First-principles data

bare MgO(100), recoil ejection of Mg from the surface, kick 25° from the outward normal at a random open azimuth to the Mg atom, which has 5 Mg-O bonds to the surface and lies 0.04 Å below the highest atom, 1.41 nm² cell at 0 K by RPBE on r2SCAN geometries (remark: not checked against measurements) -> energy to remove a neutral Mg atom to infinity without relaxation 9.47 eV
HCl-modified H-Si(110) (originally one H on each top Si, 4.8 HCl/nm² added), recoil ejection of SiHCl2 from the surface, SiHCl<sub>2</sub> recoiling as a unit along the outward normal, bound to the surface by 1 Si–Si bond, its Si initially 1.91 Å below the uppermost atom, 1.25 nm² supercell at 0 K by RPBE on r2SCAN geometries (remark: the same calculation in r2SCAN missed its lab check on differences between elements' cohesive energies) -> unrelaxed removal energy of neutral SiHCl<sub>2</sub> (all atoms fixed) 2.13 eV
pristine Ge(100) in the p(2×2) buckled-dimer reconstruction after an uptake of 4.7 F atoms nm⁻², recoil ejection of GeF from the surface, recoil group: whole GeF, direction: outward normal, Ge-Ge bonds to surface: 3, depth of group's Ge below highest atom: 1.64 Å, cell: 1.28 nm², temperature: 0 K by r2SCAN+rVV10 on r2SCAN geometries (remark: the same calculation in r2SCAN missed its lab check on differences between elements' cohesive energies) -> unrelaxed removal energy of neutral GeF (all atoms fixed) 4.92 eV
monoclinic HfO<sub>2</sub>(-111), initially bare, with O replaced by S at 0.8 per nm², recoil ejection of Hf from the surface, kick along the outward normal to Hf, 5 Hf-O and 1 Hf-S bonds to the surface, 1.13 Å below the highest atom, 1.31 nm² cell at 0 K by RPBE on r2SCAN geometries (remark: not checked against measurements) -> energy to remove a neutral Hf atom to infinity without relaxation 21.27 eV